Computed values

When a Ga atom (with a share of the trapped electrons; neighbours O at 1.87, 1.97 and 2.11 Å; nearest metal In at 2.64 Å; 1.78 Å from the defect) at an O vacancy (charge 0; the missing O was bonded to 2 In and 1 Ga; nearest metals In at 1.6 Å, Ga at 1.8 Å, In at 2.7 Å, Ga at 3.0 Å and Ga at 3.3 Å) in amorphous In-Ga mixed oxide with a molar In-to-Ga ratio of 1:2 is calculated with HSE06 ΔSCF on r²SCAN geometries (remark: not checked against measurements; a learned potential made the glass), the EB(Ga 2p) − ⟨EB(Ga 2p, defect-free film)⟩ is -0.14 eV. We ran G0W0@ωB97X-D3(BJ)//ωB97X-D3(BJ) on gaseous SnF3Cl (name: chlorotrifluorotin) and found that its binding energy of the occupied level numbered 1 from the HOMO, degenerate sets counted once is 13.6 eV. When an N atom (bonded to 1 Al at 1.79 Å and 3 Ga at 1.88 to 2.24 Å; 2.2 Å from the defect's centre; 1.5 Å into the Al0.25Ga0.75N from the interface at the metal face (0001) of Al0.25Ga0.75N) at a Ga dangling bond (backed by three N) (charge -1; 0.2 Å into the Al0.25Ga0.75N from the interface at the metal face (0001) of Al0.25Ga0.75N) in a stack of Al0.25Ga0.75N with SiO2 films on its polar faces is calculated with r²SCAN ΔSCF on HSE06 geometries (remark: atoms' shifts narrowly missed their lab check; one small model of the interface), the N 1s BE shift (reference: mean line position inside defect-free Al0.25Ga0.75N) is -1.41 eV. When gaseous Ni(CO)(CNMe) (name: carbonyl(methyl isocyanide)nickel) is calculated with binary-encounter-Bethe (BEB) theory on G0W0 levels//ωB97X-D3(BJ) (remark: not checked against measurements), the ⟨σ_ion v⟩ for Maxwellian electrons at kT_e = 2 eV is 1.4e-15 m³/s, the ⟨σ_ion v⟩ for Maxwellian electrons at kT_e = 3 eV is 6.4e-15 m³/s, the ⟨σ_ion v⟩ for Maxwellian electrons at kT_e = 5 eV is 2.7e-14 m³/s and the ⟨σ_ion v⟩ for Maxwellian electrons at kT_e = 10 eV is 1.1e-13 m³/s. When the etch step (*N)SiF3 + HF(g) + HF(g) → *NH + HF(g) + SiF4(g) (HF breaking the last Si-N back bond, with a second HF as the proton's relay; once the site has reacted with 2 HF; the site also has a dative bond) on β-Si3N4(0001) surface with 6.0 NH2 and 6.0 NH groups per nm² (periodic surface cell, 1.50 nm² in area) is calculated with r²SCAN+rVV10 (remark: this method missed its lab check on barriers; a higher saddle may lie on the way; a lower path may exist; the reference surface relaxed to a lower form; the saddle covers only a later part of the step; the saddle covers only part of the step), the activation energy of the reverse reaction, measured from the adsorbed products is 2.42 eV. When the S_O defect in monoclinic ZrO2 in P2_1/c (charge +2, at a 3-fold site of O, C1 symmetry, atom: the defect's S, with 1 O and 3 Zr as neighbours) is calculated with PBEsol at r²SCAN's lattice, the highest single-atom vibrational wavenumber with all other atoms frozen is 448 cm^-1. When the O_S-Nb_Mo complex in molybdenite (MoS2) in P6_3/mmc (2H polytype, at the measured lattice, charge -1, Cs symmetry, local vibrational mode: the 2nd highest of 4) is calculated with DFT-HSE06 (remark: may lie within the host's longitudinal optical band), the harmonic vibrational frequency is 499 cm^-1. We ran DFT-PBEsol on the band of the bend of OH bonded to Si (the highest in wavenumber of 3 such; one mode per cell) at the reacting site before the step Sn-O-H* + HfCl4 → Sn-O-HfCl3* + HCl (earlier: SnCl4 binds at O-H and loses Cl as HCl, then H2O replaces the grafted group's Cl with OH, releasing HCl (three times)) on α-cristobalite SiO2(101) with a single-silanol density of 4.9 nm⁻² (computational cell 1.6 nm² in area) (remark: such values missed their lab check in r2SCAN+rVV10) and found that its harmonic frequency is 1120 cm^-1.